r2SCAN + T-matrix and Boltzmann transport gives a Cl-on-C substitution (ClC) in β-SiC (charge +1, no free-carrier scattering, 1e20 defects/cm³) (remark: this method missed its lab check on dopants that give free carriers; the defect's scattering is probably a little low; may not be converged in the phonon mesh) a lattice thermal conductivity at 300 K (free paths limited by boundaries to 20 nm) of 28.9 W/(m K), a lattice thermal conductivity at 300 K (free paths limited by boundaries to 100 nm) of 61.0 W/(m K) and a lattice thermal conductivity at 300 K (free paths limited by boundaries to 1000 nm) of 103 W/(m K).